DFT results

Task: estimate the r²SCAN result for Sn3Ge3N8 (space group No. 174).
Answer: mean electron effective mass 0.18 m_e

Q: What does rSCAN give for Li5TaO5 (space group No. 12) ([100] axis strained uniaxially by +1.6%) (remark: doubtful)?
A: The mean electron effective mass is 0.97 m_e.

Task: estimate the revPBE result for SrPdF4 (space group I4/mcm) (on the lattice of BaPdF4).
Answer: mean electron effective mass 2.13 m_e

Task: estimate the PBE result for Pb6SeS5 (space group C2/m) (remark: doubtful).
Answer: mean electron effective mass 0.15 m_e

Q: What does PBE+D3 give for NaLi3C2O6 (space group C2/m) (at 8 GPa)?
A: The mean electron effective mass is 1.91 m_e.

Q: What does PBE+D3(BJ) give for In3GaSe3S (space group No. 156) (+1.5% biaxial strain in (0001), no Poisson relaxation) (remark: doubtful: the gap is so narrow that the bands may be inverted)?
A: The mean electron effective mass is 0.07 m_e.

Task: estimate the PBEsol result for In6P5As (space group No. 8).
Answer: mean electron effective mass 0.03 m_e

Task: estimate the PBE result for PbCdS2 (space group No. 156) (under 2 GPa).
Answer: mean electron effective mass 0.40 m_e

Q: What does PBEsol give for Al4PAs3 (space group No. 8) (biaxial ε_∥ = -1.5%, (001) plane)?
A: The mean electron effective mass is 0.34 m_e.

Task: estimate the PBE result for HgZrN2 (space group No. 166) (remark: doubtful: the gap is so narrow that the bands may be inverted).
Answer: mean electron effective mass 0.14 m_e

Task: estimate the r2SCAN+rVV10 result for Ge2SSe (space group No. 129).
Answer: mean electron effective mass 0.14 m_e

Q: What does PBE give for LuYAl2O6 (space group No. 121)?
A: The mean electron effective mass is 0.71 m_e.

Q: What does PBEsol give for AlGaHfMoO8 (space group Cm) (+2.4% biaxial strain in the (010) plane, other dimensions held) (remark: doubtful)?
A: The mean electron effective mass is 2.43 m_e.

Q: What does LDA give for Ge3SiO8 (space group No. 10)?
A: The mean electron effective mass is 0.30 m_e.

Task: estimate the mBJ result for KLi2AuO2 (space group No. 107).
Answer: mean electron effective mass 1.20 m_e

Q: What does PBEsol+D3(BJ) give for Zn2InAl3O8 (space group No. 8) ([100] axis strained uniaxially by +1%)?
A: The mean electron effective mass is 0.29 m_e.

Q: What does PBEsol give for PbZrO3 (space group P4mm) (+1% biaxial strain in the (001) plane)?
A: The mean electron effective mass is 0.33 m_e.

Q: What does r²SCAN give for GaNbO4 (space group No. 14) (remark: doubtful)?
A: The mean electron effective mass is 1.04 m_e.

Task: estimate the PBE result for CsH2AsO4 (space group No. 11) ([100] axis strained uniaxially by +1%).
Answer: mean electron effective mass 0.56 m_e

Task: estimate the AM05 result for Si5GeN8 (space group No. 6) (biaxial ε_∥ = -2.4%, (100) plane).
Answer: mean electron effective mass 0.82 m_e

Task: estimate the RPBE result for Ge8S2Se3Te3 (space group Pmm2).
Answer: mean electron effective mass 0.20 m_e

Task: estimate the PBE result for Ag2O3 (space group Fdd2) (-1.5% uniaxial strain along [001]) (remark: doubtful).
Answer: mean electron effective mass 0.90 m_e

Task: estimate the r2SCAN+D3(BJ) result for Bi2Sb2S3Se3 (space group No. 160) (+1.5% uniaxial deformation along [1-100], cell otherwise fixed).
Answer: mean electron effective mass 0.21 m_e

Task: estimate the r2SCAN+rVV10 result for Ga5AlAs6 (space group P3m1).
Answer: mean electron effective mass 0.08 m_e